Simulation summary

According to PBEsol, MgO2 (Pa-3) (compare: mixture) has a volume in PBEsol of 9.45 Å³ per atom and a formation energy in PBEsol of -1.755 eV per atom. In experiments on it, the formation enthalpy is -148.9 kcal/mol, or -2.152 eV/atom (298 K).
According to r2SCAN0, cubic HeCs2SiF6 (Fm-3m, #225) has a magnetic moment of 0.00 μB/atom.
At the a study of an altermagnet's splitting in HSE06 (with r2SCAN's k-mesh correction) level, Sr2NiH5 (Pmn21) (remark: from a coarse k-mesh) shows a mean altermagnetic splitting in HSE06 of 0.050 eV.
At the r2SCAN+U level, CrVO4 (P43) shows a calculated band gap of 0.75 eV. As measured, CrVO4 (phase II) has a band gap of 2.6 eV.
According to r2SCAN+rVV10, tetragonal Na3LaSb2 (I-42d, #122) has a volume of 34.1 Å³/atom.
According to r2SCAN, tetragonal VFe3 (P4_2/mnm, #136) has a magnetic moment of 1.42 μB/atom.
According to r2SCAN, rhombohedral KPd3BiS2 (R-3m, #166) has a magnetic moment of 0.00 μB/atom.
According to DFT (HSE06), hausmannite (manganese(II,III) oxide) (start: HSE06) has a band gap of the HSE06 run from which G0W0 starts of 2.76 eV.
According to BEEF-vdW, wurtzite beryllium oxide (P6_3mc, #186) has a magnetic moment of 0.00 μB/atom.
At the r2SCAN level, tetragonal CaVH4 (P4/mmm, #123) shows a formation energy of -0.37 eV/atom.
According to r2SCAN, orthorhombic K2Sr(O2)2 (Ibam, #72) has a density of 3.26 g/cm³ and a cohesive energy of 3.70 eV/atom.
According to r2SCAN+U, Ba4CaMn2MoO12 (R3m) has a largest atomic moment of 2.54 μB, a magnetisation of 0.00 T and a lead of parallel spins over the best other order of -13 meV per magnetic atom.
At the r2SCAN+U fit to orders, Monte Carlo level, orthorhombic RbNiO2 (Pna2_1, #33) (transition: Néel) shows a Néel temperature by the fit to orders of 624 K.
According to r2SCAN+rVV10, orthorhombic copper manganese arsenide (Pnma, #62) has a magnetic moment of 0.00 μB/atom.
At the r2SCAN level, monoclinic Hf2VN3 (C2/m, #12) shows a magnetic moment of 0.33 μB/atom.
According to r2SCAN+U+rVV10, orthorhombic MnMoBr5 (C222_1, #20) has a largest atomic moment of 4.46 μB, a magnetisation of 0.00 T and a lead of parallel spins over the best other order of -99 meV per magnetic atom.
At the PBE level, Rb2AgFeF6 (Fm-3m) shows a largest atomic moment of 3.88 μB, a magnetisation of 0.00 T and a lead of parallel spins over the best other order of -14 meV per magnetic atom.
At the r2SCAN+U level, monoclinic CoTiCl5 (C2/m, #12) shows a volume of 24.1 Å³/atom.
According to r2SCAN, hexagonal Ba3BeZn2Si3 (P-62m, #189) has a formation energy of -0.39 eV/atom.
According to r2SCAN, tetragonal dizirconium silicide (I4/mcm, #140) has a bulk modulus of 132 GPa.
According to PBE, tetragonal CeCu2Si2 (I4/mmm, #139) has a density of 6.55 g/cm³, an energy above competing phases of -92 meV/atom, a cohesive energy of 4.68 eV/atom and a states at Fermi level of 0.85 per eV per atom.
At the PBEsol level, KW2O6 (P4/mmm) shows a volume of 12.8 Å³/atom.
At the PBE level, tetragonal Ti3Os2Cu3 (P4/mmm, #123) shows a magnetic moment of 0.00 μB/atom.
According to PBE, tetragonal magnesium sulfate (I-4, #82) has a density of 1.86 g/cm³, an energy above competing phases of 9 meV/atom and a cohesive energy of 4.75 eV/atom. Measurements on MgSO4 (orthorhombic) find a density of 2.908 g/cm³ (calculated from X-ray cell). Measurements on MgSO4 (phase not stated) find a cohesive energy of 4.668 eV per atom (from formation enthalpy).